Simulation summary

Ag8Ge [I4/mmm], on the lattice of Pd8Ge; PET-MAD-S 1.6 (machine-learned potential); compression modulus: 197 GPa
CuCr<sub>5</sub>Se<sub>8</sub> [F-43m, cubic]; MACE-MPA-0 (machine-learned potential); compression modulus: 68 GPa
BaAg<sub>2</sub>GeSe<sub>4</sub> [I-42m, tetragonal], on the lattice of BaAg2SiSe4; LDA; density of states N(E) averaged over approximately E<sub>F</sub> ± 0.2 eV: 0.016 states/eV per atom
PbMnCdF6 [P312], on the lattice of PbMnZnF6; PBEsol; CBM effective mass: 0.61 m_0
PbReF<sub>6</sub> [R-3, rhombohedral]; SevenNet-l3i5 (machine-learned potential); V/N: 19.0 Å^3/atom
Ca2MnSbO6 [C2/m], +3.6% shear strain between [001] and [010]; PBEsol+SOC (remark: not the ground state); net spin moment: 0.40 μ_B/atom
MgCr<sub>3</sub>VSe<sub>8</sub> [R3m, rhombohedral], on the lattice of MgCr3VS8; HSE06; largest single-site spin moment (m<sub>max</sub>): 3.003 Bohr magnetons
Cd<sub>4</sub>Bi<sub>2</sub>O [I4/mmm, tetragonal], on the lattice of Ca4Bi2O; vdW-DF-C09; computed E<sub>g</sub>: 0.00 eV
Cu<sub>2</sub>ZnGaTe<sub>4</sub> [I-4, tetragonal]; PBEsol; density of states N(E) averaged over approximately E<sub>F</sub> ± 0.2 eV: 0.414 states/eV per atom; shear modulus (VRH average): 20.08 GPa; aggregate Young's modulus Y (VRH): 53.92 GPa; second-order elastic constant C<sub>11</sub>: 73.89 GPa; second-order elastic constant C<sub>12</sub>: 48.58 GPa; second-order elastic constant C<sub>13</sub>: 48.56 GPa
ScCo2TaO6 [R3]; PBEsol (remark: doubtful: the gap is so narrow that the bands may be inverted); CBM effective mass: 0.75 m_0
ordered Hg<sub>0.4</sub>Mg<sub>0.6</sub>Se [R3m, rhombohedral]; PBEsol; V/N: 27.3 Å^3/atom
RbCl<sub>3</sub> [R-3m, rhombohedral]; r2SCAN; second-order elastic constant C<sub>11</sub>: 11.12 GPa; second-order elastic constant C<sub>12</sub>: 8.82 GPa; second-order elastic constant C<sub>13</sub>: 8.58 GPa; second-order elastic constant C<sub>33</sub>: 14.98 GPa; second-order elastic constant C<sub>44</sub>: -0.50 GPa
Nb<sub>2</sub>TaV<sub>2</sub>Al [C2/m, monoclinic], +1.5% shear strain between [001] and [010]; PET-MAD-S 1.6 (machine-learned potential); energy relative to the unstrained structure: 0.812 meV per atom; shearing stress: 0.966 GPa
MnZn [P4/mmm, tetragonal]; PBEsol; compression modulus: 120 GPa
MgAu<sub>2</sub>F<sub>8</sub> [I422, tetragonal]; PET-MAD-S 1.6 (machine-learned potential); lowest optical-branch frequency at the BZ center (negative for an imaginary mode): 57.25 cm-1
Hf<sub>2</sub>TiCrN<sub>4</sub> [Pmm2, orthorhombic], -1.6% biaxial strain in the (100) plane; HSE06; computed E<sub>g</sub>: 0.00 eV